Relaxed structures from a DFT study of a Si vacancy near the interface of SiO2 on Si(001) (model 3)

They can include metastable forms and reference structures, such as a clean host or a free molecule. Learned potentials proposed many of the starting structures, and made any amorphous part.

A periodic cell (H6O69Si132, charge -1, net moment 1 μB), relaxed in r2SCAN:
207
Lattice="10.8886 0 0 0 10.8886 0 0.5359 0.1607 30.0152" pbc="T T T"
O 2.811 8.199 0.15
O 8.317 2.711 0.251
Si 1.66 7.115 0.635
Si 3.93 9.319 0.637
Si 1.29 1.276 0.723
Si 4.38 4.105 0.664
Si 7.245 1.576 0.798
Si 7.453 7.381 0.781
Si 9.139 9.096 0.755
Si 9.432 3.771 0.857
Si 2.807 5.412 1.863
Si 5.573 8.21 1.943
Si 2.833 0.034 1.98
Si 8.321 5.518 1.974
Si 0.085 8.212 1.986
Si 5.666 2.771 2.073
Si 8.295 10.842 2.098
Si 0.042 2.603 2.18
Si 4.224 1.381 3.341
Si 1.48 4.078 3.325
Si 4.217 6.764 3.263
Si 6.978 4.168 3.404
Si 9.71 6.785 3.384
Si 1.453 9.569 3.356
Si 6.834 9.563 3.409
Si 9.624 1.257 3.523
Si 2.848 8.147 4.629
Si 2.848 2.734 4.687
Si 8.284 2.733 4.747
Si 0.153 5.42 4.732
Si 5.549 5.47 4.715
Si 8.269 8.16 4.676
Si 5.525 0.031 4.764
Si 0.135 10.84 4.816
Si 1.495 1.371 6.081
Si 6.909 1.386 6.098
Si 4.201 4.092 6.061
Si 9.672 4.062 6.09
Si 1.514 6.804 6.052
Si 6.921 6.819 6.074
Si 4.168 9.504 6.058
Si 9.615 9.482 6.095
Si 5.551 2.742 7.426
Si 11.017 2.704 7.447
Si 2.854 5.447 7.424
Si 8.286 5.427 7.403
Si 11 8.129 7.405
Si 5.549 8.172 7.426
Si 2.828 10.872 7.415
Si 8.274 10.882 7.427
Si 4.191 1.363 8.746
Si 9.641 1.337 8.8
Si 1.5 4.069 8.777
Si 6.934 4.078 8.782
Si 4.202 6.806 8.805
Si 9.652 6.768 8.764
Si 1.449 9.512 8.759
Si 6.902 9.536 8.791
Si 2.858 2.704 10.126
Si 8.271 2.701 10.142
Si 5.581 5.431 10.142
Si 11.013 5.407 10.109
Si 8.283 8.136 10.089
Si 2.804 8.177 10.124
Si 5.525 10.921 10.112
Si 11 10.852 10.144
Si 1.504 1.331 11.477
Si 6.867 1.367 11.506
Si 4.236 4.043 11.497
Si 9.669 4.051 11.474
Si 1.473 6.763 11.471
Si 6.94 6.804 11.49
Si 9.628 9.464 11.474
Si 4.139 9.592 11.46
Si 5.519 8.229 12.723
Si 11.043 2.683 12.804
Si 2.892 5.436 12.799
Si 8.318 5.408 12.821
Si 10.96 8.067 12.831
Si 8.201 10.804 12.764
Si 5.549 2.719 12.948
Si 2.82 10.911 12.924
Si 9.589 1.283 14.014
Si 1.545 4.064 14.138
Si 4.255 6.862 14.107
Si 6.949 4.141 14.244
Si 1.441 9.422 14.152
Si 6.833 9.493 14.182
Si 9.595 6.757 14.263
Si 4.184 1.364 14.378
Si 10.731 10.62 15.343
Si 8.346 2.653 15.443
Si 11.071 5.372 15.513
Si 5.959 5.942 15.468
Si 7.872 7.844 15.518
Si 2.867 8.141 15.532
Si 3.065 3.038 15.652
Si 5.559 10.83 15.703
O 0.819 0.631 16.316
Si 10.063 3.632 16.699
Si 4.32 4.769 16.75
Si 1.76 6.537 16.83
Si 9.107 9.532 16.769
Si 7.237 1.159 16.876
Si 4.306 9.274 17.025
O 2.291 2.559 17.064
Si 0.765 1.985 17.197
O 8.245 10.823 17.35
O 3.05 5.644 17.36
H 3.432 10.098 17.921
O 4.999 4.016 18.027
H 9.614 4.04 18.05
O 9.939 8.967 18.067
O 6.839 2.097 18.178
O 0.971 7.1 18.154
O 0.333 1.467 18.662
Si 6.295 3.487 18.818
O 9.35 6.531 18.84
O 6.8 7.261 18.78
Si 10.515 7.668 18.842
O 7.405 4.681 18.872
Si 5.507 8.282 18.903
Si 7.861 6.163 19.363
O 6.039 9.78 19.415
Si 10.87 1.307 20.206
O 5.805 3.178 20.32
O 10.938 8.139 20.337
O 9.268 1.232 20.537
O 4.636 0.825 20.726
O 0.606 10.776 20.707
Si 5.63 10.45 20.839
O 0.595 2.6 20.924
O 3.226 2.984 20.98
O 7.965 6.198 20.982
Si 4.628 7.753 21.07
Si 4.699 2.38 21.183
Si 10.827 9.426 21.309
O 3.111 7.226 21.361
O 6.973 0.132 21.519
O 1.605 4.971 21.488
O 9.245 9.708 21.563
Si 8.561 0.286 21.659
Si 1.801 3.353 21.665
O 4.884 9.265 21.684
O 5.605 6.724 21.87
Si 2.414 6.106 22.305
Si 7.035 6.11 22.299
O 5.195 2.522 22.72
O 0.669 9.146 22.714
O 6.928 4.564 22.764
O 8.837 0.922 23.115
O 3.567 5.302 23.118
O 1.695 2.832 23.184
O 1.472 6.783 23.423
O 7.628 6.988 23.523
Si 6.156 3.442 23.641
H 2.071 3.333 23.916
Si 0.663 8.084 23.924
O 10.05 7.642 24.265
O 7.179 2.487 24.441
Si 8.121 1.176 24.534
O 5.259 4.221 24.739
Si 3.926 5.119 24.676
Si 8.607 7.201 24.793
O 7.24 10.755 24.944
O 1.338 8.72 25.23
O 2.674 4.3 25.318
O 4.134 6.56 25.349
O 9.315 1.454 25.583
O 8.73 5.784 25.579
O 8.048 8.368 25.779
O 5.502 8.807 25.767
H 2.856 10.632 25.88
Si 6.94 9.54 25.982
O 0.744 2.724 26.2
Si 2.148 9.466 26.418
Si 4.571 7.661 26.453
Si 2.025 3.605 26.633
Si 10.156 2.243 26.705
O 3.239 8.396 27.009
O 9.342 3.603 27.07
Si 8.971 5.184 27.064
O 3.145 2.653 27.294
O 5.315 4.171 27.453
O 1.101 9.962 27.549
O 6.952 10.203 27.461
O 1.647 4.8 27.637
O 5.39 6.849 27.601
O 5.371 1.454 27.746
O 10.191 6.034 27.733
O 10.373 1.188 27.917
O 7.606 5.386 27.891
Si 4.577 2.835 28.021
Si 6.022 5.46 28.16
Si 6.145 0.243 28.516
Si 0.584 5.537 28.604
Si 11.036 10.749 28.596
O 9.924 9.724 29.184
O 1.372 6.747 29.317
O 5.083 10.193 29.3
H 7.699 7.316 29.361
O 7.196 0.946 29.506
O 4.394 3.121 29.604
O 10.917 4.444 29.642
H 2.33 2.363 29.72
O 5.758 5.356 29.757
O 0.978 0.3 29.904

A periodic cell (H6O69Si132), relaxed in r2SCAN:
207
Lattice="10.8886 0 0 0 10.8886 0 0.5359 0.1607 30.0152" pbc="T T T"
O 2.812 8.199 0.146
O 8.316 2.713 0.244
Si 4.377 4.104 0.644
Si 1.658 7.114 0.614
Si 3.931 9.322 0.618
Si 1.286 1.275 0.704
Si 9.138 9.096 0.735
Si 7.244 1.575 0.776
Si 9.434 3.775 0.837
Si 7.449 7.38 0.758
Si 2.805 5.412 1.849
Si 5.573 8.209 1.928
Si 2.832 0.036 1.964
Si 8.317 5.52 1.957
Si 0.085 8.211 1.969
Si 5.664 2.77 2.056
Si 8.295 10.843 2.082
Si 0.044 2.608 2.165
Si 4.217 6.763 3.248
Si 4.224 1.38 3.326
Si 1.479 4.081 3.313
Si 1.453 9.57 3.339
Si 6.977 4.165 3.387
Si 9.708 6.786 3.367
Si 6.835 9.562 3.393
Si 9.627 1.259 3.505
Si 2.846 8.148 4.621
Si 2.848 2.734 4.679
Si 8.285 2.731 4.739
Si 0.151 5.424 4.724
Si 5.551 5.468 4.706
Si 8.267 8.159 4.672
Si 5.526 0.03 4.754
Si 0.137 10.841 4.805
Si 1.511 6.807 6.045
Si 4.169 9.505 6.049
Si 1.496 1.37 6.073
Si 6.909 1.385 6.09
Si 4.203 4.092 6.053
Si 9.671 4.064 6.082
Si 6.92 6.816 6.067
Si 9.617 9.484 6.086
Si 5.552 2.741 7.426
Si 11.017 2.703 7.446
Si 2.853 5.448 7.422
Si 8.285 5.428 7.405
Si 11.001 8.132 7.407
Si 5.549 8.171 7.426
Si 2.827 10.873 7.415
Si 8.274 10.883 7.427
Si 4.191 1.364 8.749
Si 9.641 1.337 8.8
Si 1.501 4.069 8.777
Si 6.931 4.08 8.785
Si 4.203 6.803 8.806
Si 9.653 6.77 8.765
Si 1.449 9.514 8.762
Si 6.903 9.536 8.79
Si 2.857 2.705 10.135
Si 11.016 5.409 10.116
Si 8.281 8.135 10.098
Si 2.804 8.176 10.133
Si 5.527 10.921 10.12
Si 8.271 2.699 10.15
Si 5.58 5.431 10.151
Si 11.001 10.855 10.153
Si 1.504 1.333 11.487
Si 6.869 1.364 11.514
Si 4.235 4.045 11.507
Si 9.672 4.051 11.478
Si 1.473 6.764 11.48
Si 6.939 6.803 11.497
Si 9.628 9.465 11.479
Si 4.139 9.593 11.465
Si 5.519 8.232 12.735
Si 11.044 2.685 12.818
Si 2.892 5.439 12.817
Si 8.32 5.407 12.831
Si 10.961 8.068 12.842
Si 8.203 10.805 12.777
Si 2.821 10.911 12.935
Si 5.55 2.719 12.962
Si 9.585 1.29 14.028
Si 4.255 6.87 14.123
Si 1.541 4.068 14.154
Si 1.444 9.42 14.163
Si 6.83 9.497 14.194
Si 6.955 4.143 14.258
Si 9.6 6.751 14.274
Si 4.188 1.36 14.39
Si 10.726 10.616 15.352
Si 8.348 2.655 15.467
Si 11.072 5.372 15.537
Si 5.966 5.948 15.484
Si 7.864 7.831 15.525
Si 2.867 8.146 15.553
Si 3.067 3.038 15.665
Si 5.558 10.829 15.722
O 0.818 0.629 16.313
Si 10.069 3.628 16.722
Si 4.324 4.772 16.775
Si 9.099 9.523 16.793
Si 7.235 1.158 16.896
Si 1.761 6.541 16.85
Si 4.304 9.277 17.047
O 2.294 2.553 17.072
Si 0.769 1.975 17.21
O 3.053 5.647 17.372
O 8.242 10.819 17.36
H 3.427 10.108 17.931
O 5.001 4.01 18.038
H 9.619 4.036 18.071
O 9.941 8.963 18.078
O 6.839 2.096 18.192
O 0.974 7.105 18.17
O 11.216 1.438 18.66
Si 6.3 3.488 18.837
O 9.351 6.531 18.842
O 6.803 7.262 18.774
O 7.408 4.683 18.868
Si 10.517 7.667 18.863
Si 5.512 8.282 18.921
Si 7.862 6.164 19.368
O 6.041 9.784 19.418
Si 10.872 1.303 20.212
O 5.811 3.183 20.335
O 10.937 8.141 20.353
O 9.27 1.23 20.537
O 4.64 0.83 20.728
O 0.612 10.777 20.721
Si 5.633 10.455 20.847
O 0.601 2.61 20.898
O 3.23 2.989 20.981
O 7.963 6.199 20.983
Si 4.627 7.756 21.083
Si 4.7 2.382 21.194
Si 10.831 9.43 21.328
O 3.11 7.231 21.359
O 6.977 0.134 21.523
O 1.606 4.976 21.477
O 9.249 9.712 21.578
Si 8.564 0.29 21.666
Si 1.799 3.358 21.656
O 4.886 9.268 21.688
O 5.604 6.722 21.872
Si 2.413 6.106 22.302
Si 7.034 6.108 22.303
O 5.194 2.521 22.731
O 0.676 9.148 22.729
O 6.931 4.561 22.764
O 8.84 0.936 23.117
O 3.569 5.301 23.11
O 1.678 2.833 23.172
O 1.474 6.779 23.423
O 7.625 6.99 23.522
Si 6.159 3.444 23.647
H 2.066 3.321 23.906
Si 0.664 8.076 23.931
O 10.051 7.632 24.263
Si 8.119 1.178 24.535
O 7.18 2.491 24.452
O 5.262 4.231 24.74
Si 3.924 5.119 24.669
Si 8.606 7.199 24.79
O 7.238 10.753 24.933
O 1.334 8.703 25.245
O 2.675 4.293 25.306
O 4.121 6.561 25.346
O 9.309 1.444 25.592
O 8.721 5.78 25.576
O 8.051 8.367 25.776
O 5.502 8.803 25.752
H 2.851 10.63 25.864
Si 6.94 9.537 25.967
O 0.741 2.72 26.191
Si 4.57 7.662 26.443
Si 2.152 9.464 26.414
Si 2.023 3.602 26.618
Si 10.155 2.242 26.701
O 3.248 8.404 27.013
O 9.345 3.602 27.072
Si 8.966 5.181 27.057
O 3.139 2.65 27.289
O 5.309 4.172 27.448
O 6.95 10.198 27.45
O 1.645 4.799 27.622
O 5.393 6.852 27.591
O 1.113 9.967 27.554
O 5.371 1.456 27.735
O 10.184 6.036 27.73
O 10.379 1.195 27.923
O 7.605 5.38 27.895
Si 4.572 2.834 28.008
Si 6.02 5.461 28.147
Si 6.145 0.243 28.496
Si 0.584 5.538 28.584
Si 11.037 10.751 28.587
O 9.921 9.722 29.17
O 1.371 6.748 29.302
H 7.696 7.318 29.339
O 5.083 10.198 29.289
O 7.197 0.941 29.493
O 4.391 3.116 29.596
O 10.925 4.448 29.634
H 2.322 2.355 29.693
O 5.752 5.361 29.748
O 0.963 0.291 29.913

A periodic cell (H6O69Si132, charge -3, net moment 1 μB), relaxed in r2SCAN:
207
Lattice="10.8886 0 0 0 10.8886 0 0.5359 0.1607 30.0152" pbc="T T T"
O 8.318 2.709 0.249
O 2.812 8.2 0.152
Si 4.398 4.099 0.703
Si 1.67 7.114 0.666
Si 3.926 9.316 0.673
Si 1.311 1.277 0.756
Si 7.255 1.578 0.828
Si 7.468 7.384 0.819
Si 9.148 9.092 0.793
Si 9.433 3.755 0.893
Si 2.814 5.41 1.875
Si 2.841 0.03 2.008
Si 8.339 5.514 1.991
Si 0.089 8.212 2.005
Si 5.576 8.216 1.957
Si 5.684 2.772 2.1
Si 8.301 10.839 2.114
Si 10.924 2.578 2.2
Si 1.482 4.067 3.328
Si 4.217 6.77 3.275
Si 4.23 1.388 3.361
Si 6.989 4.178 3.426
Si 9.718 6.789 3.404
Si 1.457 9.568 3.377
Si 6.836 9.569 3.425
Si 9.614 1.253 3.553
Si 2.855 8.15 4.628
Si 2.85 2.741 4.685
Si 0.162 5.415 4.728
Si 5.548 5.48 4.716
Si 8.276 8.17 4.665
Si 5.529 0.039 4.768
Si 8.285 2.744 4.75
Si 0.138 10.841 4.822
Si 1.519 6.808 6.049
Si 1.496 1.381 6.081
Si 6.911 1.4 6.102
Si 4.198 4.101 6.062
Si 9.673 4.07 6.092
Si 6.925 6.836 6.065
Si 4.172 9.51 6.058
Si 9.615 9.487 6.099
Si 11.019 2.717 7.441
Si 5.55 2.756 7.419
Si 8.285 5.444 7.387
Si 2.857 5.458 7.421
Si 11.006 8.136 7.395
Si 5.556 8.183 7.417
Si 2.831 10.881 7.403
Si 8.278 10.899 7.419
Si 4.19 1.373 8.737
Si 9.639 1.361 8.799
Si 1.495 4.086 8.776
Si 6.93 4.103 8.771
Si 4.206 6.822 8.797
Si 9.646 6.787 8.752
Si 1.458 9.522 8.751
Si 6.909 9.551 8.781
Si 2.863 2.722 10.113
Si 8.266 2.736 10.136
Si 11.001 5.432 10.101
Si 5.581 5.454 10.139
Si 2.817 8.194 10.125
Si 8.289 8.158 10.086
Si 5.527 10.93 10.101
Si 11.006 10.868 10.128
Si 1.508 1.35 11.46
Si 6.857 1.393 11.485
Si 4.23 4.065 11.492
Si 9.644 4.103 11.483
Si 1.468 6.784 11.46
Si 6.934 6.837 11.491
Si 9.641 9.489 11.469
Si 4.163 9.598 11.474
Si 8.2 10.837 12.738
Si 11.035 2.713 12.768
Si 2.875 5.455 12.794
Si 10.974 8.095 12.837
Si 5.537 8.243 12.774
Si 5.543 2.739 12.942
Si 8.295 5.468 12.856
Si 2.832 10.932 12.912
Si 9.593 1.317 13.976
Si 1.522 4.069 14.123
Si 4.254 6.84 14.124
Si 1.466 9.453 14.156
Si 6.897 9.529 14.204
Si 6.896 4.189 14.253
Si 9.576 6.849 14.291
Si 4.168 1.393 14.378
Si 10.796 10.722 15.324
Si 8.362 2.722 15.387
Si 11.055 5.416 15.469
Si 5.872 5.906 15.541
Si 2.907 8.17 15.541
Si 7.992 8.024 15.64
Si 3.006 3.035 15.668
Si 5.607 10.896 15.677
O 0.91 0.816 16.188
Si 10.037 3.709 16.7
Si 4.225 4.743 16.702
Si 7.278 1.262 16.843
Si 1.732 6.568 16.793
Si 9.226 9.707 16.757
Si 4.502 9.231 16.96
O 2.261 2.644 17.137
Si 0.741 2.06 17.201
O 2.974 5.637 17.34
O 8.311 10.967 17.355
O 4.878 3.97 17.995
H 9.533 4.141 18.028
H 3.719 9.928 18.037
O 6.886 2.237 18.129
O 0.875 7.099 18.094
O 10.009 9.127 18.101
O 11.17 1.395 18.612
Si 5.915 8.13 18.637
Si 6.246 3.601 18.739
O 7.237 4.901 18.749
O 9.2 6.719 18.797
Si 10.466 7.742 18.796
Si 7.646 6.424 19.213
O 6.272 9.583 19.415
O 4.821 7.41 19.68
Si 10.887 1.233 20.171
O 5.829 3.262 20.268
O 10.951 8.092 20.314
O 4.83 0.805 20.548
O 9.297 1.153 20.562
Si 5.724 10.352 20.732
O 0.648 10.716 20.688
O 0.648 2.519 20.878
O 7.694 6.391 20.868
O 3.276 2.862 20.97
Si 4.795 2.341 21.089
Si 4.544 7.688 21.244
Si 10.886 9.361 21.3
O 1.635 4.879 21.484
O 7.018 10.879 21.547
Si 1.852 3.258 21.638
O 3.022 7.241 21.567
O 4.822 9.265 21.556
O 9.316 9.64 21.616
Si 8.6 0.2 21.682
O 5.511 6.81 22.203
Si 6.994 6.175 22.304
Si 2.345 6.021 22.382
O 5.3 2.474 22.634
O 6.948 4.601 22.716
O 0.758 9.051 22.686
O 8.858 0.852 23.135
O 1.729 2.741 23.162
O 3.514 5.221 23.165
O 1.337 6.633 23.486
O 7.755 6.981 23.485
Si 6.206 3.436 23.57
H 2.115 3.231 23.895
Si 0.694 8.047 23.943
O 7.24 2.5 24.383
O 10.071 7.765 24.377
Si 8.131 1.158 24.536
O 5.29 4.171 24.688
Si 3.95 5.06 24.702
Si 8.634 7.221 24.815
O 7.216 10.766 24.971
O 1.472 8.7 25.181
O 2.721 4.231 25.363
O 4.164 6.508 25.367
O 9.319 1.438 25.59
O 8.773 5.801 25.59
O 8 8.357 25.79
O 5.473 8.802 25.775
Si 6.91 9.542 26.002
H 2.92 10.607 25.958
O 0.76 2.69 26.205
Si 2.183 9.434 26.439
Si 4.579 7.626 26.469
Si 10.168 2.224 26.713
Si 2.033 3.57 26.673
O 3.243 8.34 27.041
O 9.367 3.596 27.056
Si 8.992 5.177 27.075
O 3.136 2.618 27.356
O 5.294 4.165 27.455
O 1.076 9.92 27.513
O 6.933 10.191 27.482
O 1.633 4.78 27.646
O 5.42 6.834 27.608
O 5.384 1.45 27.756
O 10.2 6.025 27.761
O 10.381 1.165 27.916
O 7.609 5.35 27.874
Si 4.582 2.822 28.056
Si 6.032 5.437 28.177
Si 6.142 0.24 28.552
Si 0.591 5.523 28.641
Si 11.063 10.733 28.602
O 9.957 9.727 29.216
O 1.392 6.729 29.336
O 5.071 10.2 29.324
H 7.703 7.299 29.401
O 7.198 0.947 29.528
O 4.425 3.111 29.631
O 10.919 4.428 29.665
O 1.069 0.31 29.848
H 2.355 2.415 29.804
O 5.778 5.335 29.767

A periodic cell (H6O69Si132, charge -2), relaxed in r2SCAN:
207
Lattice="10.8886 0 0 0 10.8886 0 0.5359 0.1607 30.0152" pbc="T T T"
O 2.812 8.178 0.149
O 8.317 2.695 0.245
Si 4.393 4.093 0.626
Si 1.658 7.086 0.615
Si 3.93 9.301 0.634
Si 1.283 1.288 0.706
Si 9.149 9.1 0.742
Si 7.244 1.557 0.783
Si 9.43 3.765 0.84
Si 7.455 7.378 0.774
Si 2.817 5.394 1.855
Si 2.82 0.025 1.969
Si 8.322 5.514 1.975
Si 0.093 8.198 1.977
Si 5.576 8.201 1.954
Si 5.668 2.765 2.062
Si 8.298 10.838 2.102
Si 10.925 2.603 2.182
Si 4.22 1.375 3.338
Si 1.484 4.073 3.333
Si 4.221 6.75 3.274
Si 6.979 4.158 3.41
Si 9.712 6.784 3.39
Si 1.455 9.559 3.361
Si 6.84 9.559 3.421
Si 9.626 1.257 3.533
Si 2.852 2.729 4.71
Si 5.557 5.463 4.744
Si 2.853 8.143 4.652
Si 8.278 8.162 4.709
Si 5.529 0.033 4.781
Si 8.289 2.732 4.776
Si 0.161 5.425 4.752
Si 0.142 10.84 4.834
Si 1.5 1.368 6.116
Si 6.911 1.388 6.131
Si 4.205 4.086 6.097
Si 9.679 4.07 6.123
Si 1.518 6.806 6.088
Si 6.929 6.821 6.108
Si 4.176 9.505 6.086
Si 9.628 9.49 6.134
Si 0.138 2.712 7.496
Si 5.559 2.743 7.48
Si 2.859 5.449 7.476
Si 8.297 5.44 7.456
Si 11.017 8.139 7.462
Si 5.56 8.179 7.476
Si 2.838 10.874 7.463
Si 8.282 10.895 7.48
Si 4.2 1.361 8.808
Si 1.504 4.076 8.847
Si 6.937 4.096 8.838
Si 9.665 6.783 8.828
Si 1.471 9.516 8.829
Si 9.646 1.358 8.864
Si 4.217 6.805 8.859
Si 6.912 9.552 8.85
Si 2.88 2.714 10.202
Si 8.276 2.736 10.224
Si 5.592 5.441 10.222
Si 11.023 5.428 10.198
Si 2.836 8.176 10.208
Si 8.291 8.154 10.165
Si 5.54 10.933 10.199
Si 11.015 10.87 10.208
Si 1.524 1.34 11.549
Si 9.641 9.49 11.543
Si 6.866 1.413 11.595
Si 4.249 4.058 11.596
Si 9.652 4.101 11.582
Si 1.5 6.771 11.567
Si 6.946 6.824 11.575
Si 4.188 9.574 11.562
Si 8.2 10.838 12.829
Si 11.055 2.712 12.863
Si 2.932 5.456 12.928
Si 10.984 8.097 12.906
Si 5.563 8.218 12.879
Si 8.308 5.479 12.97
Si 2.833 10.888 12.993
Si 5.567 2.769 13.093
Si 9.601 1.315 14.058
Si 1.545 4.066 14.228
Si 1.509 9.372 14.243
Si 4.238 6.914 14.288
Si 6.919 9.506 14.302
Si 6.943 4.247 14.445
Si 9.606 6.857 14.386
Si 4.183 1.337 14.457
Si 10.849 10.697 15.359
Si 8.419 2.737 15.507
Si 11.116 5.461 15.568
Si 3.021 2.953 15.746
Si 3.032 8.317 15.712
Si 5.75 5.921 15.813
Si 8.047 8.049 15.758
Si 5.631 10.867 15.76
O 0.981 0.848 16.125
Si 10.124 3.72 16.765
Si 4.179 4.632 16.824
Si 1.829 6.641 16.846
Si 9.306 9.703 16.828
Si 7.317 1.222 16.883
Si 0.78 2.025 17.211
O 2.315 2.567 17.23
O 2.943 5.561 17.408
O 8.384 10.96 17.383
Si 5.024 9.464 17.567
Si 6.048 7.284 17.878
O 4.921 3.931 18.109
H 9.668 4.074 18.128
O 6.851 2.104 18.19
O 1.003 7.174 18.169
O 10.022 9.084 18.184
H 3.668 9.501 18.182
O 11.153 1.282 18.552
Si 6.281 3.47 18.829
O 7.426 4.629 18.838
O 9.376 6.572 18.775
O 5.851 10.255 18.849
Si 10.545 7.706 18.857
Si 7.817 6.205 19.128
O 5.051 7.037 19.32
Si 10.86 1.23 20.117
O 5.842 3.137 20.351
O 10.945 8.084 20.399
Si 5.568 10.449 20.41
O 9.268 1.177 20.465
O 0.618 10.74 20.691
O 4.592 0.806 20.774
O 0.627 2.553 20.752
O 7.816 6.332 20.78
Si 4.673 7.511 20.808
O 3.245 2.991 21.015
O 4.888 9.107 21.022
Si 4.711 2.359 21.194
O 3.135 7.113 21.199
O 6.961 10.807 21.161
Si 10.838 9.406 21.316
O 1.55 4.934 21.419
Si 8.484 0.214 21.513
Si 1.765 3.32 21.58
O 9.263 9.686 21.587
O 5.568 6.768 21.957
Si 2.406 6.071 22.184
Si 7.039 6.155 22.179
O 5.223 2.536 22.734
O 6.98 4.598 22.669
O 0.677 9.185 22.742
O 8.577 0.923 22.966
O 1.556 2.81 23.102
O 3.52 5.257 23.051
O 1.498 6.794 23.309
O 7.741 6.99 23.392
Si 6.194 3.512 23.582
H 2.005 3.271 23.817
Si 0.712 8.068 23.891
O 10.122 7.607 24.304
Si 8.06 1.211 24.451
O 7.194 2.577 24.451
Si 3.917 5.134 24.597
O 5.309 4.335 24.668
Si 8.632 7.205 24.713
O 7.182 10.819 24.961
O 1.423 8.663 25.207
O 2.719 4.263 25.286
O 4.062 6.581 25.291
O 9.351 1.45 25.412
O 8.689 5.801 25.542
O 8.049 8.397 25.667
O 5.5 8.795 25.726
Si 6.932 9.545 25.933
H 2.866 10.622 25.893
O 0.77 2.692 26.142
Si 4.57 7.641 26.4
Si 2.173 9.436 26.406
Si 10.159 2.214 26.578
Si 2.048 3.576 26.585
O 9.352 3.576 26.963
Si 8.972 5.158 26.996
O 3.274 8.392 27.028
O 3.149 2.619 27.28
O 5.34 4.114 27.413
O 6.954 10.149 27.448
O 5.412 6.796 27.512
O 1.097 9.917 27.525
O 1.652 4.757 27.606
O 5.374 1.406 27.731
O 10.2 5.992 27.681
O 10.336 1.138 27.79
O 7.627 5.334 27.871
Si 4.588 2.794 27.993
Si 6.036 5.418 28.102
Si 6.158 0.202 28.498
Si 11.028 10.75 28.532
Si 0.586 5.501 28.563
O 9.931 9.737 29.176
O 1.374 6.707 29.297
O 5.099 10.164 29.303
H 7.699 7.303 29.355
O 7.205 0.917 29.492
O 4.422 3.091 29.578
O 10.906 4.425 29.615
O 5.748 5.344 29.701
O 0.972 0.37 29.816
H 2.358 2.417 29.762
